amorphous SiO2 with 4.1 OH per nm², (cyclopentadienyl)tris(dimethylamido)hafnium adsorbed on a full inhibitor layer of (dimethylamino)dimethyl(octyl)silane (bound by SiMe2(nOct)(NMe2) + H* → SiC10H23* + C2H7N; 2.8 per nm²), less one molecule per cell,, 1.45 nm² cell
functional: transition-state theory on rev-vdW-DF2//r2SCAN+rVV10
remark: not checked against measurements; a better pose may have been missed; one patch of a glass that a learned potential made; the reference layer relaxed to a lower form; the slab has a lower form; with estimated vibrations
Arrhenius Ea for molecular desorption at 250 °C: 0.66 eV
common logarithm of k_des in s⁻¹ for the molecularly adsorbed species leaving intact at 150 °C: 11.2
common logarithm of k_des in s⁻¹ for the molecularly adsorbed species leaving intact at 250 °C: 12.7

amorphous HfO2 surface bearing 6.7 OH groups per nm², HfCl4 adsorbed on a full inhibitor layer of HCOOH (bound by HCOOH + OH* → CHO2* + H2O; 6.7 per nm²), surface cell area 1.19 nm²
functional: transition-state theory on rev-vdW-DF2//r2SCAN+rVV10
remark: not checked against measurements; one patch of a glass that a learned potential made; with estimated vibrations
Arrhenius Ea for molecular desorption at 250 °C: 0.93 eV
common logarithm of k_des in s⁻¹ for the molecularly adsorbed species leaving intact at 150 °C: 7.6
common logarithm of k_des in s⁻¹ for the molecularly adsorbed species leaving intact at 250 °C: 9.7
common logarithm of k_des in s⁻¹ for the molecularly adsorbed species leaving intact at 350 °C: 11.1

clean (0001) facet of Ru, triisobutylaluminium adsorbed on a full inhibitor layer of butanethiol (bound by BuSH → C4H9S* + ½ H2; 5.7 per nm²), less one molecule per cell,, surface cell area 1.57 nm²
functional: transition-state theory on optB88-vdW//r2SCAN+rVV10
remark: not checked against measurements; with estimated vibrations
Arrhenius Ea for molecular desorption at 250 °C: 1.05 eV
common logarithm of k_des in s⁻¹ for the molecularly adsorbed species leaving intact at 150 °C: 7.0
common logarithm of k_des in s⁻¹ for the molecularly adsorbed species leaving intact at 250 °C: 9.4
common logarithm of k_des in s⁻¹ for the molecularly adsorbed species leaving intact at 350 °C: 11.0

Al2O3 (amorphous, 7.2 surface F per nm²), tetrakis(dimethylamido)hafnium adsorbed on a full inhibitor layer of aniline (bound by aniline → aniline*; 0.9 per nm²), surface cell area 1.11 nm²
functional: transition-state theory on ωB97M-V//r2SCAN+rVV10
remark: not checked against measurements; one patch of a glass that a learned potential made; the slab has a lower form; with estimated vibrations
Arrhenius Ea for molecular desorption at 250 °C: 1.77 eV
common logarithm of k_des in s⁻¹ for the molecularly adsorbed species leaving intact at 150 °C: 0.6
common logarithm of k_des in s⁻¹ for the molecularly adsorbed species leaving intact at 250 °C: 4.7
common logarithm of k_des in s⁻¹ for the molecularly adsorbed species leaving intact at 350 °C: 7.4

bare Cu(110), HfCl4 adsorbed on a full inhibitor layer of butanethiol (bound by BuSH → C4H9S* + ½ H2; 5.6 per nm²), less one molecule per cell,, 1.08 nm² cell
functional: transition-state theory on optB88-vdW//r2SCAN+rVV10
remark: not checked against measurements; with estimated vibrations
Arrhenius Ea for molecular desorption at 250 °C: 0.52 eV
common logarithm of k_des in s⁻¹ for the molecularly adsorbed species leaving intact at 150 °C: 10.3
common logarithm of k_des in s⁻¹ for the molecularly adsorbed species leaving intact at 250 °C: 11.5
common logarithm of k_des in s⁻¹ for the molecularly adsorbed species leaving intact at 350 °C: 12.3

clean (110) facet of W, tetrakis(dimethylamido)hafnium adsorbed on a full inhibitor layer of imidazole (bound by imidazole → C3H3N2* + ½ H2; 6.1 per nm²), less one molecule per cell,, surface cell area 1.48 nm²
functional: transition-state theory on rev-vdW-DF2//r2SCAN+rVV10
remark: not checked against measurements; the inhibitors move aside, over an unknown barrier; with estimated vibrations
Arrhenius Ea for molecular desorption at 250 °C: 0.91 eV
common logarithm of k_des in s⁻¹ for the molecularly adsorbed species leaving intact at 150 °C: 8.3
common logarithm of k_des in s⁻¹ for the molecularly adsorbed species leaving intact at 250 °C: 10.4
common logarithm of k_des in s⁻¹ for the molecularly adsorbed species leaving intact at 350 °C: 11.8

bare TiN(100), bis(acetylacetonato)dicarbonylruthenium adsorbed on a full inhibitor layer of bis(dimethylamino)dimethylsilane (bound by SiMe2(NMe2)2 → SiC4H12N* + C2H6N*; 1.1 per nm²), less one molecule per cell,, 1.78 nm² cell
functional: transition-state theory on rev-vdW-DF2//r2SCAN+rVV10
remark: not checked against measurements; with estimated vibrations
Arrhenius Ea for molecular desorption at 250 °C: 3.60 eV
common logarithm of k_des in s⁻¹ for the molecularly adsorbed species leaving intact at 150 °C: -20.8
common logarithm of k_des in s⁻¹ for the molecularly adsorbed species leaving intact at 250 °C: -12.6
common logarithm of k_des in s⁻¹ for the molecularly adsorbed species leaving intact at 350 °C: -7.1

a-Si3N4 with 4.3 NH2/nm² and 4.3 NH/nm², bis(1-dimethylamino-2-propoxo)copper adsorbed, surface cell area 2.33 nm²
functional: transition-state theory on rev-vdW-DF2//r2SCAN+rVV10
remark: not checked against measurements; one patch of a glass that a learned potential made; the slab has a lower form
Arrhenius Ea for molecular desorption at 250 °C: 1.05 eV
common logarithm of k_des in s⁻¹ for the molecularly adsorbed species leaving intact at 150 °C: 6.0
common logarithm of k_des in s⁻¹ for the molecularly adsorbed species leaving intact at 250 °C: 8.4
common logarithm of k_des in s⁻¹ for the molecularly adsorbed species leaving intact at 350 °C: 10.0
common logarithm of k_des in s⁻¹ for the molecularly adsorbed species leaving intact at 450 °C: 11.2

clean (110) facet of Mo, MoO2Cl2 adsorbed on a full inhibitor layer of benzoic acid (bound by PhCOOH → C7H5O2* + ½ H2; 2.0 per nm²), surface cell area 1.54 nm²
functional: transition-state theory on rev-vdW-DF2//r2SCAN+rVV10
remark: not checked against measurements; with estimated vibrations
Arrhenius Ea for molecular desorption at 400 °C: 1.85 eV
common logarithm of k_des in s⁻¹ for the molecularly adsorbed species leaving intact at 250 °C: 0.3
common logarithm of k_des in s⁻¹ for the molecularly adsorbed species leaving intact at 400 °C: 4.3
common logarithm of k_des in s⁻¹ for the molecularly adsorbed species leaving intact at 550 °C: 6.8

La2O3(0001) (hexagonal, hydroxylated, 10.0 OH/nm²), bis(ethylcyclopentadienyl)ruthenium adsorbed on a full inhibitor layer of aniline (bound by aniline + OH* → C6H6N* + H2O; 3.3 per nm²), less one molecule per cell,, surface cell area 1.20 nm²
functional: transition-state theory on HSE06-D3(BJ)//r2SCAN+rVV10
remark: not checked against measurements; the slab has a lower form; the surface has many forms, and lower ones may exist; with estimated vibrations
Arrhenius Ea for molecular desorption at 250 °C: 0.95 eV
common logarithm of k_des in s⁻¹ for the molecularly adsorbed species leaving intact at 150 °C: 7.0
common logarithm of k_des in s⁻¹ for the molecularly adsorbed species leaving intact at 250 °C: 9.1
common logarithm of k_des in s⁻¹ for the molecularly adsorbed species leaving intact at 350 °C: 10.6

bare cubic-phase TaN(100) with a distortion, MoO2Cl2 adsorbed on a full inhibitor layer of (dimethylamino)trimethylsilane (bound by SiMe3(NMe2) → SiC5H14N* + ½ H2; 1.9 per nm²), surface cell area 1.54 nm²
functional: transition-state theory on r2SCAN+rVV10
remark: not checked against measurements; its electronic state is in doubt; the ideal slab's distortion is peculiar to this cell; with estimated vibrations
Arrhenius Ea for molecular desorption at 400 °C: 5.82 eV
lg(A/s⁻¹) for desorption of the undissociated molecule, T = 400 °C: 19.8
common logarithm of k_des in s⁻¹ for the molecularly adsorbed species leaving intact at 250 °C: -36.3
common logarithm of k_des in s⁻¹ for the molecularly adsorbed species leaving intact at 400 °C: -23.8
common logarithm of k_des in s⁻¹ for the molecularly adsorbed species leaving intact at 550 °C: -15.9